First-principles data

Task: estimate the DFT (LDA) result for TaNb3 in Fm-3m.
Answer: density of states within about 0.2 eV of the Fermi level 1.468 states/eV per atom and mean Fermi velocity 5.328 10⁵ m/s

Q: What does revPBE give for GeIrNb in Pnma, orthorhombic?
A: The density of states within about 0.4 eV of the Fermi level is 0.489 states/eV per atom.

Task: estimate the DFT-PBE result for a 2D sheet of AsBiSeTe2 in R3m, rhombohedral (2 layers) (remark: doubtful).
Answer: electron affinity 4.4 eV

Q: What does DFT-PBEsol give for AgCl2Na in Pmmn, orthorhombic?
A: The energy of formation is -1.1 eV per atom.